Simulation summary

When tetragonal CsTcO₄ is calculated with r2SCAN meta-GGA, the nearest-neighbour bond length d(Tc–O) is 1.71 Å and the nearest-neighbour bond length d(Cs–O) is 3.11 Å. We ran r2SCAN meta-GGA on tetragonal CaMg₂Rh₂ [P4/mbm] and found that its nearest-neighbour bond length d(Mg–Rh) is 2.71 Å and its nearest-neighbour bond length d(Ca–Rh) is 2.87 Å.